Within TASK, Ge on Si's site near the interface of SiO2 on Si0.75Ge0.25(110) strained to Si (a-SiO2 side, 0.6 Å from interface 1, site with 4 O nearest neighbors) (remark: one site in one model; shallow levels aren't counted) is found to have a thermodynamically stable charge state for all Fermi levels in the Si0.75Ge0.25 gap of 0.00 e.